L12 LaPd3 [Pm-3m], spin-orbit: if heavy by DFT-r2SCAN → r2SCAN square-wire resistivity ρ (w = 8 nm, T = 300 K, any SOC correction included) 18.0 micro-ohm cm
ZrNbRh₆ [Fm3̄m], spin-orbit: if heavy by DFT-r2SCAN → r2SCAN square-wire resistivity ρ (w = 8 nm, T = 300 K, any SOC correction included) 18.1 micro-ohm cm
Y₅AsS₄ [Immm] by DFT-r2SCAN → r2SCAN square-wire resistivity ρ (w = 8 nm, T = 300 K, any SOC correction included) 33.7 micro-ohm cm, r2SCAN Drude scattering time τ of electrons at 300 K, including any SOC correction 5.9 fs, r2SCAN Ziman electron-phonon resistivity at 77 K, SOC-corrected where applicable 4.37 micro-ohm cm, r²SCAN intraband plasma frequency with spin-orbit coupling correction, if any 5.68 eV, relative increase in electron-phonon resistivity with temperature at 300 K in r²SCAN (spin-orbit correction included, if any) 0.358 % per K, electrical resistivity anisotropy ratio (max/min) 1.16
Ti₃TcRh₂ [P4/mmm] by DFT-r2SCAN → r2SCAN square-wire resistivity ρ (w = 8 nm, T = 300 K, any SOC correction included) 31.7 micro-ohm cm, r2SCAN Drude scattering time τ of electrons at 300 K, including any SOC correction 10.4 fs, r2SCAN Ziman electron-phonon resistivity at 77 K, SOC-corrected where applicable 3.87 micro-ohm cm, r²SCAN intraband plasma frequency with spin-orbit coupling correction, if any 4.30 eV, relative increase in electron-phonon resistivity with temperature at 300 K in r²SCAN (spin-orbit correction included, if any) 0.365 % per K, r2SCAN electrical resistivity anisotropy ratio (max/min, including any SOC correction) 1.76
Ti₄GeN₂ [Cmcm] by DFT-r2SCAN → r2SCAN square-wire resistivity ρ (w = 8 nm, T = 300 K, any SOC correction included) 37.5 micro-ohm cm, r2SCAN Drude scattering time τ of electrons at 300 K, including any SOC correction 13.2 fs, r2SCAN Ziman electron-phonon resistivity at 77 K, SOC-corrected where applicable 3.46 micro-ohm cm, r²SCAN intraband plasma frequency with spin-orbit coupling correction, if any 2.93 eV, phonon-limited (1/ρ)(dρ/dT) at T = 300 K 0.431 % per K, r2SCAN electrical resistivity anisotropy ratio (max/min, including any SOC correction) 2.95
Y₃C [R3̄m], spin-orbit: if heavy by DFT-r2SCAN → r2SCAN square-wire resistivity ρ (w = 8 nm, T = 300 K, any SOC correction included) 141.3 micro-ohm cm
Zr2MoSi2 [P4/mbm] by DFT-r2SCAN → r2SCAN square-wire resistivity ρ (w = 8 nm, T = 300 K, any SOC correction included) 75.1 micro-ohm cm, r2SCAN Drude scattering time τ of electrons at 300 K, including any SOC correction 18.4 fs, r2SCAN Ziman electron-phonon resistivity at 77 K, SOC-corrected where applicable 5.66 micro-ohm cm, r²SCAN intraband plasma frequency with spin-orbit coupling correction, if any 2.49 eV, relative increase in electron-phonon resistivity with temperature at 300 K in r²SCAN (spin-orbit correction included, if any) 0.379 % per K, electrical resistivity anisotropy ratio (max/min) 1.05
LaY₂Ge₄ [Immm] by DFT-r2SCAN → r2SCAN square-wire resistivity ρ (w = 8 nm, T = 300 K, any SOC correction included) 53.1 micro-ohm cm, r2SCAN Drude scattering time τ of electrons at 300 K, including any SOC correction 8.9 fs, r2SCAN Ziman electron-phonon resistivity at 77 K, SOC-corrected where applicable 9.78 micro-ohm cm, plasma energy ħω_p (r2SCAN) 3.14 eV, relative increase in electron-phonon resistivity with temperature at 300 K in r²SCAN (spin-orbit correction included, if any) 0.355 % per K, r2SCAN electrical resistivity anisotropy ratio (max/min, including any SOC correction) 3.56
Sr₄Zn₃Ge [Pmm2] by DFT-r2SCAN → r2SCAN square-wire resistivity ρ (w = 8 nm, T = 300 K, any SOC correction included) 46.6 micro-ohm cm, r2SCAN Drude scattering time τ of electrons at 300 K, including any SOC correction 11.1 fs, r2SCAN Ziman electron-phonon resistivity at 77 K, SOC-corrected where applicable 12.82 micro-ohm cm, r²SCAN intraband plasma frequency with spin-orbit coupling correction, if any 2.69 eV, relative increase in electron-phonon resistivity with temperature at 300 K in r²SCAN (spin-orbit correction included, if any) 0.344 % per K, r2SCAN electrical resistivity anisotropy ratio (max/min, including any SOC correction) 8.19
Ti₂InC [P6₃/mmc] by DFT-r2SCAN → r2SCAN square-wire resistivity ρ (w = 8 nm, T = 300 K, any SOC correction included) 18.4 micro-ohm cm, r2SCAN Drude scattering time τ of electrons at 300 K, including any SOC correction 31.4 fs, r2SCAN Ziman electron-phonon resistivity at 77 K, SOC-corrected where applicable 1.05 micro-ohm cm, r²SCAN intraband plasma frequency with spin-orbit coupling correction, if any 3.62 eV, relative increase in electron-phonon resistivity with temperature at 300 K in r²SCAN (spin-orbit correction included, if any) 0.430 % per K, electrical resistivity anisotropy ratio (max/min) 4.82
YZr₄N₄ [C2/m], spin-orbit: if heavy by DFT-r2SCAN → r2SCAN square-wire resistivity ρ (w = 8 nm, T = 300 K, any SOC correction included) 57.4 micro-ohm cm
NaCl-type ScAs by DFT-r2SCAN → r2SCAN square-wire resistivity ρ (w = 8 nm, T = 300 K, any SOC correction included) 68.4 micro-ohm cm, electron mean free time in the Drude model at 300 K 40.3 fs, r2SCAN Ziman electron-phonon resistivity at 77 K, SOC-corrected where applicable 1.77 micro-ohm cm, plasma energy ħω_p (r2SCAN) 2.60 eV, relative increase in electron-phonon resistivity with temperature at 300 K in r²SCAN (spin-orbit correction included, if any) 0.391 % per K, r2SCAN electrical resistivity anisotropy ratio (max/min, including any SOC correction) 1.00
Y₂ZnN [Cmcm] by DFT-r2SCAN → r2SCAN square-wire resistivity ρ (w = 8 nm, T = 300 K, any SOC correction included) 33.2 micro-ohm cm, r2SCAN Drude scattering time τ of electrons at 300 K, including any SOC correction 10.2 fs, r2SCAN Ziman electron-phonon resistivity at 77 K, SOC-corrected where applicable 8.07 micro-ohm cm, r²SCAN intraband plasma frequency with spin-orbit coupling correction, if any 2.91 eV, relative increase in electron-phonon resistivity with temperature at 300 K in r²SCAN (spin-orbit correction included, if any) 0.382 % per K, electrical resistivity anisotropy ratio (max/min) 10.01
Sc₂InN [P6₃/mmc] by DFT-r2SCAN → r2SCAN square-wire resistivity ρ (w = 8 nm, T = 300 K, any SOC correction included) 24.7 micro-ohm cm, r2SCAN Drude scattering time τ of electrons at 300 K, including any SOC correction 12.1 fs, r2SCAN Ziman electron-phonon resistivity at 77 K, SOC-corrected where applicable 2.79 micro-ohm cm, r²SCAN intraband plasma frequency with spin-orbit coupling correction, if any 4.33 eV, phonon-limited (1/ρ)(dρ/dT) at T = 300 K 0.396 % per K, r2SCAN electrical resistivity anisotropy ratio (max/min, including any SOC correction) 4.98
Zr2Al3 [Fdd2], spin-orbit: if heavy by DFT-r2SCAN → r2SCAN square-wire resistivity ρ (w = 8 nm, T = 300 K, any SOC correction included) 38.1 micro-ohm cm
Mg₇Ag₂ [P3̄m1] by DFT-r2SCAN → r2SCAN square-wire resistivity ρ (w = 8 nm, T = 300 K, any SOC correction included) 21.0 micro-ohm cm, r2SCAN Drude scattering time τ of electrons at 300 K, including any SOC correction 15.8 fs, resistivity due to phonon scattering at 77 K, calculated with Ziman's formula 1.34 micro-ohm cm, r²SCAN intraband plasma frequency with spin-orbit coupling correction, if any 6.41 eV, relative increase in electron-phonon resistivity with temperature at 300 K in r²SCAN (spin-orbit correction included, if any) 0.359 % per K, r2SCAN electrical resistivity anisotropy ratio (max/min, including any SOC correction) 1.55
Na₅Ca₂ [I4/mmm] by DFT-r2SCAN → r2SCAN square-wire resistivity ρ (w = 8 nm, T = 300 K, any SOC correction included) 22.9 micro-ohm cm, r2SCAN Drude scattering time τ of electrons at 300 K, including any SOC correction 38.9 fs, r2SCAN Ziman electron-phonon resistivity at 77 K, SOC-corrected where applicable 1.04 micro-ohm cm, r²SCAN intraband plasma frequency with spin-orbit coupling correction, if any 4.86 eV, relative increase in electron-phonon resistivity with temperature at 300 K in r²SCAN (spin-orbit correction included, if any) 0.348 % per K, electrical resistivity anisotropy ratio (max/min) 1.02
MgAg₂ [Cmcm] by DFT-r2SCAN → r2SCAN square-wire resistivity ρ (w = 8 nm, T = 300 K, any SOC correction included) 13.3 micro-ohm cm, r2SCAN Drude scattering time τ of electrons at 300 K, including any SOC correction 17.4 fs, r2SCAN Ziman electron-phonon resistivity at 77 K, SOC-corrected where applicable 0.79 micro-ohm cm, r²SCAN intraband plasma frequency with spin-orbit coupling correction, if any 8.18 eV, relative increase in electron-phonon resistivity with temperature at 300 K in r²SCAN (spin-orbit correction included, if any) 0.353 % per K, electrical resistivity anisotropy ratio (max/min) 1.14
Ti₃SiN₂ [P6₃/mmc] by DFT-r2SCAN → r2SCAN square-wire resistivity ρ (w = 8 nm, T = 300 K, any SOC correction included) 65.4 micro-ohm cm, electron mean free time in the Drude model at 300 K 9.23 fs, r2SCAN Ziman electron-phonon resistivity at 77 K, SOC-corrected where applicable 3.96 micro-ohm cm, plasma energy ħω_p (r2SCAN) 3.17 eV, relative increase in electron-phonon resistivity with temperature at 300 K in r²SCAN (spin-orbit correction included, if any) 0.447 % per K, r2SCAN electrical resistivity anisotropy ratio (max/min, including any SOC correction) 1.24
V5SiC2 [Immm] by DFT-r2SCAN → r2SCAN square-wire resistivity ρ (w = 8 nm, T = 300 K, any SOC correction included) 27.8 micro-ohm cm, r2SCAN Drude scattering time τ of electrons at 300 K, including any SOC correction 10.7 fs, r2SCAN Ziman electron-phonon resistivity at 77 K, SOC-corrected where applicable 2.44 micro-ohm cm, r²SCAN intraband plasma frequency with spin-orbit coupling correction, if any 3.79 eV, relative increase in electron-phonon resistivity with temperature at 300 K in r²SCAN (spin-orbit correction included, if any) 0.425 % per K, r2SCAN electrical resistivity anisotropy ratio (max/min, including any SOC correction) 3.07
Ti3ZnO [Cmcm] by DFT-r2SCAN → r2SCAN square-wire resistivity ρ (w = 8 nm, T = 300 K, any SOC correction included) 27.4 micro-ohm cm, r2SCAN Drude scattering time τ of electrons at 300 K, including any SOC correction 9.6 fs, resistivity due to phonon scattering at 77 K, calculated with Ziman's formula 4.87 micro-ohm cm, r²SCAN intraband plasma frequency with spin-orbit coupling correction, if any 3.37 eV, relative increase in electron-phonon resistivity with temperature at 300 K in r²SCAN (spin-orbit correction included, if any) 0.395 % per K, r2SCAN electrical resistivity anisotropy ratio (max/min, including any SOC correction) 4.82
C14 Laves phase Mg₂Cu₃Si by DFT-r2SCAN → r2SCAN square-wire resistivity ρ (w = 8 nm, T = 300 K, any SOC correction included) 12.3 micro-ohm cm, r2SCAN Drude scattering time τ of electrons at 300 K, including any SOC correction 23.5 fs, resistivity due to phonon scattering at 77 K, calculated with Ziman's formula 0.77 micro-ohm cm, r²SCAN intraband plasma frequency with spin-orbit coupling correction, if any 5.42 eV, relative increase in electron-phonon resistivity with temperature at 300 K in r²SCAN (spin-orbit correction included, if any) 0.390 % per K, r2SCAN electrical resistivity anisotropy ratio (max/min, including any SOC correction) 2.30
V₇Pd [Im3̄m], spin-orbit: if heavy by DFT-r2SCAN → r2SCAN square-wire resistivity ρ (w = 8 nm, T = 300 K, any SOC correction included) 46.0 micro-ohm cm
Nb₄GaC₂ [Cmcm] by DFT-r2SCAN → r2SCAN square-wire resistivity ρ (w = 8 nm, T = 300 K, any SOC correction included) 49.7 micro-ohm cm, r2SCAN Drude scattering time τ of electrons at 300 K, including any SOC correction 10.2 fs, r2SCAN Ziman electron-phonon resistivity at 77 K, SOC-corrected where applicable 5.20 micro-ohm cm, r²SCAN intraband plasma frequency with spin-orbit coupling correction, if any 3.28 eV, relative increase in electron-phonon resistivity with temperature at 300 K in r²SCAN (spin-orbit correction included, if any) 0.407 % per K, r2SCAN electrical resistivity anisotropy ratio (max/min, including any SOC correction) 2.16
Sc5N4 [I4/m], spin-orbit: if heavy by DFT-r2SCAN → r2SCAN square-wire resistivity ρ (w = 8 nm, T = 300 K, any SOC correction included) 42.8 micro-ohm cm
Sc3CuO [Cmcm] by DFT-r2SCAN → r2SCAN square-wire resistivity ρ (w = 8 nm, T = 300 K, any SOC correction included) 82.2 micro-ohm cm, r2SCAN Drude scattering time τ of electrons at 300 K, including any SOC correction 8.4 fs, resistivity due to phonon scattering at 77 K, calculated with Ziman's formula 13.49 micro-ohm cm, r²SCAN intraband plasma frequency with spin-orbit coupling correction, if any 2.35 eV, relative increase in electron-phonon resistivity with temperature at 300 K in r²SCAN (spin-orbit correction included, if any) 0.380 % per K, r2SCAN electrical resistivity anisotropy ratio (max/min, including any SOC correction) 3.73
ZrTiN₂ [P4/mmm] by DFT-r2SCAN → r2SCAN square-wire resistivity ρ (w = 8 nm, T = 300 K, any SOC correction included) 26.9 micro-ohm cm, r2SCAN Drude scattering time τ of electrons at 300 K, including any SOC correction 3.2 fs, r2SCAN Ziman electron-phonon resistivity at 77 K, SOC-corrected where applicable 3.18 micro-ohm cm, r²SCAN intraband plasma frequency with spin-orbit coupling correction, if any 7.74 eV, relative increase in electron-phonon resistivity with temperature at 300 K in r²SCAN (spin-orbit correction included, if any) 0.394 % per K, r2SCAN electrical resistivity anisotropy ratio (max/min, including any SOC correction) 1.22
Zr₃SiO [Cmcm] by DFT-r2SCAN → r2SCAN square-wire resistivity ρ (w = 8 nm, T = 300 K, any SOC correction included) 40.3 micro-ohm cm, r2SCAN Drude scattering time τ of electrons at 300 K, including any SOC correction 15.8 fs, r2SCAN Ziman electron-phonon resistivity at 77 K, SOC-corrected where applicable 3.57 micro-ohm cm, r²SCAN intraband plasma frequency with spin-orbit coupling correction, if any 3.02 eV, relative increase in electron-phonon resistivity with temperature at 300 K in r²SCAN (spin-orbit correction included, if any) 0.400 % per K, r2SCAN electrical resistivity anisotropy ratio (max/min, including any SOC correction) 3.61
CoGa₃ [P4₂/mnm] by DFT-r2SCAN → r2SCAN square-wire resistivity ρ (w = 8 nm, T = 300 K, any SOC correction included) 118.1 micro-ohm cm, r2SCAN Drude scattering time τ of electrons at 300 K, including any SOC correction 10.9 fs, r2SCAN Ziman electron-phonon resistivity at 77 K, SOC-corrected where applicable 13.84 micro-ohm cm, r²SCAN intraband plasma frequency with spin-orbit coupling correction, if any 2.52 eV, relative increase in electron-phonon resistivity with temperature at 300 K in r²SCAN (spin-orbit correction included, if any) 0.350 % per K, r2SCAN electrical resistivity anisotropy ratio (max/min, including any SOC correction) 1.04
Rb₃Cd₇ [Cmmm] by DFT-r2SCAN → r2SCAN square-wire resistivity ρ (w = 8 nm, T = 300 K, any SOC correction included) 108.5 micro-ohm cm, r2SCAN Drude scattering time τ of electrons at 300 K, including any SOC correction 4.3 fs, r2SCAN Ziman electron-phonon resistivity at 77 K, SOC-corrected where applicable 28.55 micro-ohm cm, r²SCAN intraband plasma frequency with spin-orbit coupling correction, if any 3.11 eV, relative increase in electron-phonon resistivity with temperature at 300 K in r²SCAN (spin-orbit correction included, if any) 0.337 % per K, electrical resistivity anisotropy ratio (max/min) 2.42
Y2GaGe2 [Immm] by DFT-r2SCAN → r2SCAN square-wire resistivity ρ (w = 8 nm, T = 300 K, any SOC correction included) 30.1 micro-ohm cm, r2SCAN Drude scattering time τ of electrons at 300 K, including any SOC correction 7.5 fs, r2SCAN Ziman electron-phonon resistivity at 77 K, SOC-corrected where applicable 5.94 micro-ohm cm, r²SCAN intraband plasma frequency with spin-orbit coupling correction, if any 4.42 eV, relative increase in electron-phonon resistivity with temperature at 300 K in r²SCAN (spin-orbit correction included, if any) 0.354 % per K, electrical resistivity anisotropy ratio (max/min) 2.85
Nb₃Mo [Fm3̄m] by DFT-r2SCAN → r2SCAN square-wire resistivity ρ (w = 8 nm, T = 300 K, any SOC correction included) 18.5 micro-ohm cm, r2SCAN Drude scattering time τ of electrons at 300 K, including any SOC correction 5.7 fs, r2SCAN Ziman electron-phonon resistivity at 77 K, SOC-corrected where applicable 1.70 micro-ohm cm, r²SCAN intraband plasma frequency with spin-orbit coupling correction, if any 8.61 eV, relative increase in electron-phonon resistivity with temperature at 300 K in r²SCAN (spin-orbit correction included, if any) 0.365 % per K, r2SCAN electrical resistivity anisotropy ratio (max/min, including any SOC correction) 1.00